Simulation summary

According to r2SCAN, amorphous Ta39Al14N47 with one Ta atom replaced by Au (mean of the per-site values) (remark: not checked against measurements; a learned potential made the glass; some hops don't start from their lowest state; sites were chosen for an easy hop of the host's atom) has an energy barrier for hopping into an adjacent Ta vacancy of 0.62 eV.